First-principles data

[r2SCAN] non-crystalline In–Ga–Zn oxide with [In]:[Ga]:[Zn] = 1:1:4, In atom (bonded to 6 O; 3.53 Å from the defect) at an O vacancy holding two H (charge 0; as two H on metals; the missing O was bonded to 1 In and 3 Zn; nearest metals Zn at 1.9 Å, Zn at 2.1 Å, Zn at 2.3 Å, In at 2.6 Å and Zn at 3.1 Å) (remark: such values missed their lab check, which had only other elements; a learned potential made the glass): ¹¹⁵In NMR quadrupolar coupling parameter C_Q = 95 MHz, quadrupolar asymmetry parameter η_Q = 0.45
[HSE06 (relaxed in HSE06)] F_O defect in a-In-Ga-Zn-O with a cation ratio of In:Ga:Zn = 1:3:2, 3-fold O site, pre-defect distances 1.82/1.83 Å to Ga and 1.99 Å to Zn (remark: a learned potential made the glass; not checked against measurements; one site in one model; the ion has left its site, so it's more like an interstitial near a neutral vacancy): (+/−) level's depth below the conduction band minimum = -0.19 eV
[PBEsol] F1 K1 Nb4 O5 [No. 123], relaxed using the r2SCAN functional: ballistic conductance per unit area across the (001) plane = 0.0957 ×10¹⁵ S/m², ballistic conductance per unit area across the (100) plane = 0.306 ×10¹⁵ S/m², ballistic conductance per unit area across the (110) plane = 0.275 ×10¹⁵ S/m², ballistic conductance per unit area across the (101) plane = 0.276 ×10¹⁵ S/m², ballistic conductance per unit area across the (111) plane = 0.266 ×10¹⁵ S/m²
[rev-vdW-DF2] transition state for diffusion of H into the Si-terminated C54-TiSi2(111) surface, axes a < b < c, 1.5 H atoms/nm², between its most stable site on the surface and that up to 2.15 Å deep (remark: the clean surface is partly reconstructed): z(H) − z(top atoms of clean surface) = -1.19 Å, shortest d(H–Si) = 1.71 Å, shortest d(H–Ti) = 1.81 Å, Bader net atomic charge Q(H) = -0.63 e
[HSE06 on r²SCAN geometries] non-crystalline In–Ga–Zn oxide with [In]:[Ga]:[Zn] = 2:2:1, Ga atom (bonded to 5 O at 1.87 to 2.14 Å), quenched, defect-free, sample ID 6 (remark: such values missed their lab check; a learned potential made the glass): C_Q(⁷¹Ga) = -11.6 MHz
[PBE0-D3(BJ)//ωB97X-D3(BJ)] gas-phase dissociative ionization e⁻ + Si(OH)(OtBu)3 → Si(OtBu)3⁺ + OH + 2 e⁻ (remark: not checked against measurements): thermochemical threshold E_th(0 K) = 11.07 eV
[r²SCAN+rVV10//rev-vdW-DF2] CHCHCHC adsorbate on Ir(111) (remark: the same calculation in rev-vdW-DF2 missed its lab check): ΔE_form (ref. CH₄(g) and H₂(g)) = 3.82 eV
[LAK on r²SCAN geometries] amorphous InGaZnO₄ quenched at 270 K/ps, In atom (bonded to 4 O; to 5 O without the defect; 3.31 Å from the defect) at interstitial H (charge -1; as H on metal; nearest metals Ga at 1.7 Å, In at 2.0 Å, In at 2.7 Å, Ga at 3.1 Å and Ga at 3.1 Å) (remark: such values missed their lab check, which had only other elements; a learned potential made the glass; usually not the lowest form at this charge): ¹¹⁵In NMR quadrupolar coupling parameter C_Q = 290 MHz
[r2SCAN] c-boron monophosphide, gallium replacing boron: gallium Bader net charge at a total defect charge of 0 = 0.80 e
[r²SCAN+rVV10] SiMe2(NMe2)2 adsorbed on bare W(110), molecularly adsorbed at 0.88 per nm² (remark: at best metastable, as a reacted form is lower in r2SCAN+rVV10): surface preparation energy (distortion to the adsorption geometry) = 0.25 eV, adsorbate contribution to the deformation energy = 0.89 eV, adsorbate-surface interaction energy relative to the deformed fragments = -3.07 eV, nonlocal correlation contribution to the adsorption energy (dispersion) = -0.99 eV
[HSE06] monoclinic hafnium dioxide [No. 14], complex of the hydrogen interstitial and carbon replacing oxygen, O site in a shell of 3 Hf, mean radius 2.08 Å, charge states +3 and +2 with net moments of 0 μB and 1 μB respectively, the +3 state being metastable (remark: it has rearranged away from the named sites; one charge is never the lowest (negative U)): (3+/2+) level relative to the valence band maximum = 2.43 eV, (3+/2+) level's depth below the conduction band minimum = 3.29 eV
[CCSD(T)//ωB97X-D3(BJ)] gaseous CH2SH, name: sulfanylmethyl radical (remark: not checked against measurements): vertical ionization energy = 7.56 eV, vertical detachment energy of the anion = 1.26 eV
[r²SCAN+rVV10//rev-vdW-DF2] CHCHCHCO adsorbed on Ru(0001) (remark: the same calculation in rev-vdW-DF2 missed its lab check): ΔE_f (vs. CH₄(g), H₂O(g), H₂(g)) = 3.72 eV
[harmonic transition-state theory on rev-vdW-DF2] elementary step CH₃C* + * → CH₃* + C* on Ni(111) (remark: this method missed its lab check on barriers): decadic logarithm of the forward rate coefficient in s⁻¹ at 200 °C = -7.1, decadic logarithm of the forward rate coefficient in s⁻¹ at 300 °C = -3.5, decadic logarithm of the forward rate coefficient in s⁻¹ at 400 °C = -1.0, lg(k_rev/s⁻¹) at 300 °C, site-normalised, unit coverages = 5.0
[r²SCAN+rVV10] Si₃₆F₈O₆₈ model of FSG (SiOF) containing 7 atom % F, reaction Si-O + HCl → Si-Cl + H-O of one molecule with one Si-O bond, one bond chosen as representative, 1.6 Å long, coordination 3 O + 1 F at the attacked Si and 2 Si at the leaving O, angle at that O 136° (remark: the glass is a bond-switching model; the highest of 2 saddles): change in zero-point energy from the isolated gas molecule and empty glass to the transition state = 0.08 eV
[PBEsol] single W adatom on the Cu(100) surface whose outermost layer is one-quarter Al (remark: not checked against measurements; the adatom is metastable, as it's lower once it enters or rearranges the surface; functionals disagree on its spin; the added element's arrangement is assumed): lowest-barrier direction's hop activation energy = 0.973 eV
[r²SCAN with HSE06 band edges] rutile magnesium difluoride [No. 136], arsenic replacing magnesium (remark: a further charge may be stable): highest stable defect charge state = 1 e, lowest stable defect charge state = -3 e
[RPBE//r²SCAN+rVV10] NH₂- and H-covered AlN(101̄0), each outermost Al bearing one NH₂ and each outermost N one H, reaction N-AlMe(OiPr)* + NH3 + NH3 → N-Al(NH2)(OiPr)* + CH4 + NH3 (co-reactant's ligand exchange; following N-H* + AlMe2(OiPr) → N-AlMe(OiPr)* + CH4; the grafted Al is bonded to one N and one NH2 of the surface), A = 0.93 nm² per surface cell (remark: not checked against measurements): coadsorption energy of the two molecules prior to reaction (negative when bound) = 0.04 eV, net reaction energy including product desorption, from separated reactants to separated products = -0.83 eV, energy change from the separated reactants to the separated products, at the energetically preferred site found = -1.07 eV, reaction energy ΔE, separated reactants → adsorbed products (before desorption) = -0.57 eV, energy required to desorb both gaseous products = -0.26 eV
[transition-state theory on HSE06-D3(BJ)//r²SCAN+rVV10 with a ωB97M-V cluster correction] α-cristobalite SiO₂(101) surface with a coverage of 4.9 F/nm², etch step (*O)2SiF2 + HF(g) → (*O)SiF3 + *OH (HF breaking the Si-O back bond; once the site has reacted with 1 HF), simulation cell of 1.63 nm² (remark: r2SCAN+rVV10 missed its lab check on barriers): decadic logarithm of the barrier-crossing frequency per vacant site in s⁻¹ from the gas at 1 Torr and 25 °C = -14.2, decadic logarithm of the barrier-crossing frequency per vacant site in s⁻¹ from the gas at 1 Torr and 250 °C = -7.2, decadic logarithm of the barrier-crossing frequency per vacant site in s⁻¹ from the gas at 1 Torr and 600 °C = -3.4, decadic logarithm of the barrier-crossing rate constant in s⁻¹ from the adsorbed state at 25 °C = -7.1
[RPBE-D3//r²SCAN+rVV10] NH₃ on free-standing single-layer h-BN, molecularly adsorbed at 0.74 per nm² (remark: not checked against measurements): ΔE_ads (negative means binding) = -0.13 eV
[transition-state theory on r²SCAN+rVV10] a-Ta₂O₅ slab with 4.7 surface OH per nm², reaction Ru(tmm)(CO)3 → Ru(tmm)(CO)2* + CO (Ru(tmm)(CO)3 = tricarbonyl(trimethylenemethane)ruthenium) at a full inhibitor layer of (dimethylamino)trimethylsilane (bound by SiMe3(NMe2) + H* → SiC3H9* + C2H7N; 3.9 per nm²), 1.27 nm² supercell, gas pressure 10 Pa (remark: not checked against measurements; from a constrained structure, not a true saddle; one patch of a glass that a learned potential made; the final products' energy is unknown; the slab has a lower form; with estimated vibrations): log10 of the net rate per site in s⁻¹ at 150 °C, ignoring competing reactions = -65.9, log10 of the net rate per site in s⁻¹ at 250 °C, ignoring competing reactions = -53.4, log10 of the net rate per site in s⁻¹ at 350 °C, ignoring competing reactions = -45.0
[PBEsol] nickel monoaluminide [No. 221], random substitution of aluminum by nickel, defect-to-lattice-site ratio 6.1:100, corresponding to 12% of the aluminum positions: minimum interatomic distance r_min for Al-Al pairs = 2.79 Å, closest Al···Ni contact = 2.35 Å, minimum interatomic distance r_min for Ni-Ni pairs = 2.40 Å
[HSE06] zircon-type hafnium orthosilicate, silicon–oxygen divacancy, charge -3, spin 1/2, about Cs symmetry, nucleus: O with 1 Si at 1.60 Å and 2 Hf at 2.11 to 2.25 Å, 5.74 Å from the atom with the most spin: isotropic part of the ¹⁷O hyperfine tensor = -13.8 MHz, anisotropic part b of the ¹⁷O hyperfine interaction (A∥ = a_iso + 2b) = -0.99 MHz, ¹⁷O quadrupolar coupling constant C_Q = -2.78 MHz, electric field gradient asymmetry parameter = 0.53, Voronoi spin population of the atom = 0.007 electrons, atomic s spin population ρ_s (PAW sphere) = 0.001 electrons
[TASK] V_O with added N near the a-Al₂O₃/a-InGaZn₄O₇ interface, d_int = 0.2 Å (in a-InGaZn₄O₇, from interface #2) (remark: one site in one model; shallow levels aren't counted; includes a wider rearrangement of the stack): stable charge state at the a-InGaZn₄O₇ VBM = 3 e, stable charge q with the Fermi energy at the amorphous InGaZn₄O₇ conduction-band edge = -1 e